Calculated properties

1. Σ83 (735)[11-2] symmetric tilt grain boundary in rock-salt ZrN: LAK + Landauer transport (remark: the same calculation in r2SCAN missed its lab check on pure metals' clean boundaries) areal resistance 1.32 fΩ m², ⟨R⟩, average electron reflection probability 60.2 %, area-normalized Landauer conductance 0.4559 ×10¹⁵ S/m²
2. asymmetric 61.9° grain boundary (1 -5 5)/(-7 -1 1) (Σ17) in A15 Mo3Si: r²SCAN + Landauer transport (remark: this method missed its lab check on pure metals' clean boundaries; may not be converged) areal resistance 1.75 fΩ m², average probability that an electron coming from the (1 -5 5) grain is reflected 57.0 %, average probability that an electron coming from the (-7 -1 1) grain is reflected 58.7 %, area-normalized Landauer conductance 0.3309 ×10¹⁵ S/m²